Calculated properties

compound, symmetry, theory, result
orthorhombic Ti3Fe4Ge2Si2, #71, r2SCAN meta-GGA, average Bader charge of Ti 1.39 e; average Bader charge of Fe -0.19 e; average Bader charge of Ge -1.13 e; average Bader charge of Si -0.57 e
orthorhombic NbCrCo, #74, r2SCAN meta-GGA, average Bader charge of Nb 0.85 e; average Bader charge of Cr 0.01 e; average Bader charge of Co -0.85 e